Simulation summary

Formula	Space group	System	Method	Lowest optical phonon at the zone centre (negative if imaginary) [cm⁻¹]
VMoF6	R-3	+2.25% uniaxial strain along [11-20]	DFT-PBEsol	97.82